DFT results

The reaction O-H* + Hf(NMe2)4 → O-Hf(NMe2)3* + HNMe2 (Hf(NMe2)4 = tetrakis(dimethylamido)hafnium) at a full inhibitor layer of CF3COOH (bound by CF3COOH + OH* → C2O2F3* + H2O; 4.2 per nm²), less one molecule per cell, on OH-terminated amorphous HfO₂ (6.7 OH nm⁻²) (1.19 nm² slab cell, gas phase at 10 Pa) was studied in transition-state theory on ωB97M-V//r2SCAN+rVV10 (remark: not checked against measurements; from a constrained structure, not a true saddle; one patch of a glass that a learned potential made; with estimated vibrations), where its log10 of the net rate per site in s⁻¹, ignoring competing reactions (150 °C) equals 0.4, its log10 of the net rate per site in s⁻¹, ignoring competing reactions (250 °C) equals -0.7 and its log10 of the net rate per site in s⁻¹, ignoring competing reactions (350 °C) equals -1.4.
Within scalar-relativistic LDA, a free pair of neutral vanadium atoms (lowest potential curve found, separated-atom asymptote set to zero) (remark: not checked against measurements) is found to have an interaction energy (0.2 Å apart) of 9934.6 eV, an interaction energy (0.25 Å apart) of 6164.7 eV, an interaction energy (0.3 Å apart) of 3963.9 eV, an interaction energy (0.35 Å apart) of 2646.3 eV, an interaction energy (0.4 Å apart) of 1841.0 eV and an interaction energy (0.45 Å apart) of 1331.9 eV.
Within LC-ωPBE-D3(BJ)/SMD//B3LYP-D4, the aqueous cleavage of the Al-O bond of Al(OH)2(H2O)-OSi(OH)3 (a cluster model of a silicate of Al) by H2PO4⁻ (3 further explicit waters, etchant at 1 mol/L, a path on which the metal first binds the new group) (remark: this method missed its lab check; the change with temperature is unreliable; the metal has fewer neighbors than in many solids, so may react far more easily than its film; the metal may hold too few waters; ωB97M-V's barriers on metals are below measured ones; forms with a further bridge, which can be much lower, were left out) is found to have a log10 of the Eyring rate per bond in s⁻¹ (80 °C, 1 mol/L of etchant) of 6.3 and a log10 of the Eyring rate per bond in s⁻¹ (160 °C, 1 mol/L of etchant) of 7.5.
free-standing 2H-MoS₂ monolayer with an adsorbed Cl atom was studied in HSE06 (remark: not checked against measurements), where its binding energy of the free neutral atom to the sheet (positive if bound) equals 0.53 eV.